Computed values

r2SCAN+rVV10 gives USn<sub>2</sub>Se<sub>4</sub> [Pbam, No. 55] an average Bader volume of U of 20.9 Å3, an average Bader volume of Sn of 27.7 Å3 and an average Bader volume of Se of 34.1 Å3.
r2SCAN meta-GGA gives NbMn2Ni9 [P4/mmm] an average Bader volume of Nb of 12.0 Å3, an average Bader volume of Mn of 10.2 Å3 and an average Bader volume of Ni of 11.8 Å3.